rigid-ion Morse (force field) predicts that Ti<sub>3</sub>SrBa<sub>2</sub>O<sub>9</sub> (#25) (-1% axial strain in the [010] direction) (remark: doubtful) has a total energy per atom referenced to zero strain of 0.584 meV atom⁻¹ and a longitudinal stress in uniaxial tension (+) or compression (−) of -1.498 GPa.
LDA predicts that GeSi<sub>2</sub>O<sub>6</sub> (#21) (ε<sub>biax</sub> = +1% in the (001) plane) has a total energy per atom referenced to zero strain of 0.878 meV atom⁻¹ and a half-trace of the in-plane stress tensor (compression negative) of 1.131 GPa.
PET-MAD-S 1.6 (machine-learned potential) predicts that 18R-ZnS (ε<sub>biax</sub> = +1% in the (0001) plane) has a total energy per atom referenced to zero strain of 1.797 meV atom⁻¹ and a half-trace of the in-plane stress tensor (compression negative) of 1.470 GPa.
PET-MAD-S 1.6 (machine-learned potential) predicts that Hf6C5 (C2/m) (+1.6% biaxial strain in the (001) plane) has a total energy per atom referenced to zero strain of 8.629 meV atom⁻¹ and a half-trace of the in-plane stress tensor (compression negative) of 6.211 GPa.
PET-OMAD-S (machine-learned potential) gives W<sub>3</sub>Ta<sub>2</sub>C<sub>2</sub>N<sub>3</sub> (#156) (ε<sub>biax</sub> = +1% in the (0001) plane) a total energy per atom referenced to zero strain of 4.423 meV atom⁻¹ and a half-trace of the in-plane stress tensor (compression negative) of 6.700 GPa.
MACE-MPA-0 (machine-learned potential) predicts that AlGa<sub>5</sub>P<sub>6</sub> (#156) (-0.5% axial strain in the [1-100] direction) has a total energy per atom referenced to zero strain of 0.184 meV atom⁻¹ and a longitudinal stress in uniaxial tension (+) or compression (−) of -0.557 GPa.
PET-OMat-S (machine-learned potential) predicts that FeNi (#59) (ε<sub>biax</sub> = +2% in the (001) plane) has a total energy per atom referenced to zero strain of 8.348 meV atom⁻¹ and a half-trace of the in-plane stress tensor (compression negative) of 5.820 GPa.
PET-OMat-S (machine-learned potential) gives ZnHgTe<sub>2</sub> (#115) (ε<sub>biax</sub> = +3% in the (110) plane) a total energy per atom referenced to zero strain of 8.001 meV atom⁻¹ and a half-trace of the in-plane stress tensor (compression negative) of 1.245 GPa.
PET-OMAD-S (machine-learned potential) gives Ga<sub>3</sub>P<sub>2</sub>Sb (#156) (ε<sub>biax</sub> = -2% in the (0001) plane) a total energy per atom referenced to zero strain of 8.412 meV atom⁻¹ and a half-trace of the in-plane stress tensor (compression negative) of -3.009 GPa.
WC predicts that PtBi4 (P4/nbm) (+1.8% shear strain between [110] and [001]) (remark: doubtful: it includes the strain energy of another functional's geometry) has a total energy per atom referenced to zero strain of 0.037 meV atom⁻¹.
PET-OMat-S (machine-learned potential) predicts that Tl2Ga2SeTe3 (Fmm2) (-1% biaxial strain in the (100) plane) has a total energy per atom referenced to zero strain of 0.769 meV atom⁻¹ and a half-trace of the in-plane stress tensor (compression negative) of -0.421 GPa.
GGA-PBEsol gives Ca4Mg7Zn (Amm2) (+2% biaxial strain in the (001) plane) (remark: doubtful) a total energy per atom referenced to zero strain of 3.868 meV atom⁻¹.
MACE-MPA-0 (machine-learned potential) gives Cd<sub>3</sub>Mn<sub>3</sub>O<sub>8</sub> (#12) (uniaxial [010] strain of +1.5%, laterally clamped) a total energy per atom referenced to zero strain of 1.688 meV atom⁻¹ and a longitudinal stress in uniaxial tension (+) or compression (−) of 2.782 GPa.
rigid-ion Morse (force field) predicts that GeSi<sub>3</sub>O<sub>8</sub> (#65) (ε<sub>biax</sub> = -0.5% in the (001) plane) has a total energy per atom referenced to zero strain of 0.580 meV atom⁻¹ and a half-trace of the in-plane stress tensor (compression negative) of -2.203 GPa.
PET-OMat-S (machine-learned potential) predicts that Al<sub>2</sub>Ga<sub>2</sub>Sb<sub>3</sub>P (#156) (ε<sub>biax</sub> = -1.5% in the (0001) plane) has a total energy per atom referenced to zero strain of 4.758 meV atom⁻¹ and a half-trace of the in-plane stress tensor (compression negative) of -1.877 GPa.
GGA-PBE predicts that cubic BaTiO3 (Pm-3m) (+2.25% shear strain between [001] and [110]) has a total energy per atom referenced to zero strain of 2.456 meV atom⁻¹ and a τ of 2.700 GPa.
MACE-MPA-0 (machine-learned potential) predicts that VNaS<sub>2</sub> (#12) (biaxially strained by +4.5% in the (001) plane, cell otherwise fixed) has a total energy per atom referenced to zero strain of 20.07 meV atom⁻¹ and a half-trace of the in-plane stress tensor (compression negative) of 3.767 GPa.
RPBE predicts that half-Heusler SnAuSc (#216) (uniaxial [001] strain of +3%, laterally clamped) has a total energy per atom referenced to zero strain of 7.208 meV atom⁻¹ and a longitudinal stress in uniaxial tension (+) or compression (−) of 3.317 GPa.
SevenNet-0 (machine-learned potential) predicts that Tl<sub>2</sub>Ni<sub>3</sub>CrSe<sub>4</sub> (#115) (-1% axial strain in the [001] direction) (remark: doubtful: it relaxed to a cell whose proportions differ from the given one's by over 8%) has a total energy per atom referenced to zero strain of 0.126 meV atom⁻¹ and a longitudinal stress in uniaxial tension (+) or compression (−) of -0.191 GPa.
Stillinger-Weber (force field) gives Hg<sub>5</sub>Se<sub>2</sub>Te<sub>3</sub> (#160) (biaxially strained by +3% in the (001) plane, cell otherwise fixed) a total energy per atom referenced to zero strain of 17.58 meV atom⁻¹ and a half-trace of the in-plane stress tensor (compression negative) of 2.838 GPa.
r2SCAN+D3(BJ) gives As<sub>4</sub>S<sub>4</sub>TeSe (#44) (-3% axial strain in the [100] direction) a total energy per atom referenced to zero strain of 6.715 meV atom⁻¹ and a longitudinal stress in uniaxial tension (+) or compression (−) of -2.572 GPa.
bond-order (force field) predicts that Cd<sub>3</sub>SeTe<sub>2</sub> (#21) (ε<sub>biax</sub> = -4.5% in the (100) plane) (remark: doubtful: it relaxed to a cell whose proportions differ from the given one's by over 8%) has a total energy per atom referenced to zero strain of 33.28 meV atom⁻¹ and a half-trace of the in-plane stress tensor (compression negative) of -4.117 GPa.
PBE+D3 gives GePb<sub>5</sub>C<sub>5</sub>Sn (#8) (biaxially strained by +3% in the (001) plane, cell otherwise fixed) a total energy per atom referenced to zero strain of 19.83 meV atom⁻¹ and a half-trace of the in-plane stress tensor (compression negative) of 4.626 GPa.
PET-OMAD-S (machine-learned potential) gives PbSi<sub>4</sub>Ge<sub>5</sub> (#119) (ε<sub>biax</sub> = -1% in the (001) plane) a total energy per atom referenced to zero strain of 1.369 meV atom⁻¹ and a half-trace of the in-plane stress tensor (compression negative) of -0.970 GPa.